Calculated properties

S_Rh in Rh(111) (site depth 4.3 Å) by BEEF-vdW on rescaled rev-vdW-DF2 geometries (remark: the same calculation in rev-vdW-DF2 missed its lab check on pure metals) -> substitutional formation energy E_f (μ_S from gaseous H2S minus H2, μ_Rh from bulk solid Rh) 1.15 eV
Ni substituting for one Si atom in the outermost atomic layer of Si-terminated PtSi(011), b < a < c setting, Ni relaxes off-site by RPBE on rescaled rev-vdW-DF2 geometries (remark: the same calculation in rev-vdW-DF2 missed its lab check on pure metals) -> E_sub (Ni replacing Si, vs. solid Si and FM solid Ni) 0.41 eV, solute segregation energy (zero at the corresponding site 5.1 Å deep, negative where this site is more stable) -0.50 eV
Hf_Ir defect 0.3 Å beneath the Al/Ir-terminated (110) surface of IrAl by BEEF-vdW on rescaled rev-vdW-DF2 geometries (remark: the same calculation in rev-vdW-DF2 missed its lab check on pure metals) -> energy to replace one iridium atom with hafnium using the elemental solids as reservoirs 0.45 eV, solute segregation energy (zero at the corresponding site 4.4 Å deep, negative where this site is more stable) -1.60 eV
substitutional antimony impurity on a host site 2.3 Å below the stepped (321) face of molybdenum by r2SCAN+rVV10 on rescaled rev-vdW-DF2 geometries (remark: the same calculation in rev-vdW-DF2 missed its lab check on pure metals) -> substitutional incorporation energy (Sb source: gaseous SbH3 minus 3/2 H2, Mo sink: crystalline Mo) -0.40 eV, solute segregation energy (zero at the corresponding site 4.0 Å deep, negative where this site is more stable) 0.21 eV
N substituting for one Si atom at a depth of 2.1 Å in Sc-terminated ScSi(010), axes c < a < b by BEEF-vdW on rescaled rev-vdW-DF2 geometries (remark: the same calculation in rev-vdW-DF2 missed its lab check on pure metals; run without spin, though it may be magnetic) -> substitutional incorporation energy (N source: gaseous NH3 minus 3/2 H2, Si sink: crystalline Si) 1.40 eV, solute segregation energy (zero at the corresponding site 5.4 Å deep, negative where this site is more stable) -0.38 eV
O_Co defect 4.1 Å beneath the Al/Co-terminated (110) surface of CoAl, O moves off-site on relaxation by BEEF-vdW on rescaled rev-vdW-DF2 geometries (remark: the same calculation in rev-vdW-DF2 missed its lab check on pure metals) -> E_f(O_Co) referenced to H2O(g) − H2(g) and to FM bulk Co 1.97 eV
Ga substituting for one Nb atom at a depth of 1.2 Å in Si-terminated NbSi2(10-12) by BEEF-vdW on rescaled rev-vdW-DF2 geometries (remark: the same calculation in rev-vdW-DF2 missed its lab check on pure metals) -> substitutional incorporation energy (Ga source: gaseous GaH3 minus 3/2 H2, Nb sink: crystalline Nb) 0.39 eV, solute segregation energy (zero at the corresponding site 4.1 Å deep, negative where this site is more stable) -2.21 eV
In in place of one Nb atom in the top plane of the Nb(110) surface by RPBE on rescaled rev-vdW-DF2 geometries (remark: the same calculation in rev-vdW-DF2 missed its lab check on pure metals) -> substitutional incorporation energy (In source: gaseous InH3 minus 3/2 H2, Nb sink: crystalline Nb) -2.67 eV, solute segregation energy (zero at the corresponding site 4.6 Å deep, negative where this site is more stable) -0.90 eV
RuSi(110) (CsCl prototype, Ru/Si termination) with C on one Si site 4.2 Å deep, C moves off-site on relaxation by RPBE on rescaled rev-vdW-DF2 geometries (remark: the same calculation in rev-vdW-DF2 missed its lab check on pure metals) -> substitutional incorporation energy (C supplied by gaseous CH4 minus 2 H2, displaced Si going to crystalline Si) 4.31 eV
C substituting for one Zr atom at a depth of 4.6 Å in Si-terminated ZrSi2(021), axes c < a < b, C relaxes off the site by RPBE on rescaled rev-vdW-DF2 geometries (remark: the same calculation in rev-vdW-DF2 missed its lab check on pure metals) -> substitutional incorporation energy (C supplied by gaseous CH4 minus 2 H2, displaced Zr going to crystalline Zr) 6.65 eV
S in place of one Si atom in the top plane of the Si-terminated MnP-type RhSi(011) surface, crystal axes b, a, c in order of increasing length by BEEF-vdW on rescaled rev-vdW-DF2 geometries (remark: the same calculation in rev-vdW-DF2 missed its lab check on pure metals) -> substitutional formation energy E_f (μ_S from gaseous H2S minus H2, μ_Si from bulk solid Si) -0.11 eV
Hf substituting for one Al atom in the outermost atomic layer of Al-terminated RuAl(100) by rev-vdW-DF2 (remark: this method missed its lab check on pure metals) -> energy to replace one aluminum atom with hafnium using the elemental solids as reservoirs -0.06 eV, solute segregation energy (zero at the corresponding site 5.8 Å deep, negative where this site is more stable) 0.38 eV
Co/Si-terminated CoSi2(110) with one outermost Co atom replaced by B by BEEF-vdW on rescaled rev-vdW-DF2 geometries (remark: the same calculation in rev-vdW-DF2 missed its lab check on pure metals) -> B_Co defect formation energy with chemical potentials from gas-phase BH3 minus 3/2 H2 for B and the ferromagnetic elemental solid for Co 0.52 eV, solute segregation energy (zero at the corresponding site 3.8 Å deep, negative where this site is more stable) -0.17 eV
Si_Ru in Ru(10-11) (site depth 0.3 Å) by RPBE on rescaled rev-vdW-DF2 geometries (remark: the same calculation in rev-vdW-DF2 missed its lab check on pure metals) -> energy to replace one ruthenium atom with silicon using the elemental solids as reservoirs -1.51 eV, solute segregation energy (zero at the corresponding site 4.4 Å deep, negative where this site is more stable) -1.10 eV
Al in place of one Ir atom in the top plane of the stepped Ir(211) surface by RPBE on rescaled rev-vdW-DF2 geometries (remark: the same calculation in rev-vdW-DF2 missed its lab check on pure metals) -> energy to replace one iridium atom with aluminum using the elemental solids as reservoirs -2.03 eV, solute segregation energy (zero at the corresponding site 4.6 Å deep, negative where this site is more stable) -0.72 eV
Sn in place of one Ni atom 2.1 Å below the Al/Ni-terminated NiAl(110) surface by rev-vdW-DF2 (remark: this method missed its lab check on pure metals; metastable, as a structure with a displaced host atom lies over 1 eV lower) -> substitution energy (Sn taken from solid α-Sn, Ni returned to ferromagnetic solid Ni) 2.83 eV, solute segregation energy (zero at the corresponding site 4.2 Å deep, negative where this site is more stable) -0.80 eV
Mo substituting for one Ir atom at a depth of 0.8 Å in Si-terminated IrSi(011), crystal axes b, a, c in order of increasing length by RPBE on rescaled rev-vdW-DF2 geometries (remark: the same calculation in rev-vdW-DF2 missed its lab check on pure metals) -> energy to replace one iridium atom with molybdenum using the elemental solids as reservoirs 1.56 eV, solute segregation energy (zero at the corresponding site 3.5 Å deep, negative where this site is more stable) 0.23 eV
Cu atom occupying an Ta site in amorphous Cu50Ta50, averaged over sites by PBEsol on r2SCAN geometries (remark: not checked against measurements; a learned potential made the glass; only 2 sites gave a value) -> substitutional formation energy referenced to bulk Cu and bulk Ta 0.47 eV
Ru substituting for one Ni atom at a depth of 3.8 Å in Si-terminated NiSi2(111) by BEEF-vdW on rescaled rev-vdW-DF2 geometries (remark: the same calculation in rev-vdW-DF2 missed its lab check on pure metals) -> formation energy of substitutional Ru on the Ni site, referenced to solid Ru and ferromagnetic solid Ni -0.36 eV
As substituting for one Ta atom at a depth of 1.2 Å in Si-terminated TaSi2(10-12) by BEEF-vdW on rescaled rev-vdW-DF2 geometries (remark: the same calculation in rev-vdW-DF2 missed its lab check on pure metals; metastable, as the impurity lies lower away from the site) -> substitutional incorporation energy (As source: gaseous AsH3 minus 3/2 H2, Ta sink: crystalline Ta) 1.90 eV
Cu in place of one Al atom in the top plane of the Al-terminated θ-CuAl2(001) surface by BEEF-vdW on rescaled rev-vdW-DF2 geometries (remark: the same calculation in rev-vdW-DF2 missed its lab check on pure metals) -> energy to replace one aluminum atom with copper using the elemental solids as reservoirs 0.16 eV, solute segregation energy (zero at the corresponding site 4.7 Å deep, negative where this site is more stable) -0.09 eV
H_Ni in NiSi(111) (Ni/Si-terminated, site depth 0.3 Å), axes b < a < c, H sits at the side of the vacancy, whose formation is included by RPBE on rescaled rev-vdW-DF2 geometries (remark: the same calculation in rev-vdW-DF2 missed its lab check on pure metals) -> substitution energy (H taken from gaseous ½ H2, Ni returned to ferromagnetic solid Ni) 1.00 eV, solute segregation energy (zero at the corresponding site 4.0 Å deep, negative where this site is more stable) -1.49 eV
WSi2(112) (tetragonal, Si termination) with In on one top-plane Si site by rev-vdW-DF2 (remark: this method missed its lab check on pure metals) -> substitutional incorporation energy (In source: gaseous InH3 minus 3/2 H2, Si sink: crystalline Si) -2.27 eV, solute segregation energy (zero at the corresponding site 4.4 Å deep, negative where this site is more stable) -2.51 eV
C substituting for one Ta atom at a depth of 4.0 Å in Al-terminated Al3Ta(110), C moves off-site on relaxation by BEEF-vdW on rescaled rev-vdW-DF2 geometries (remark: the same calculation in rev-vdW-DF2 missed its lab check on pure metals) -> substitutional incorporation energy (C supplied by gaseous CH4 minus 2 H2, displaced Ta going to crystalline Ta) 4.62 eV